{"formula": "rhombohedral rubidium yttrium sulfide RbYS₂", "sg": "R3̄m, No. 166", "case": "+0.8% isotropic strain within the (0001) plane", "xc": "GGA-PBEsol", "aggregate shear-wave velocity VS [km/s]": 2.762, "elastic-constant Debye temperature TD [K]": 305.0}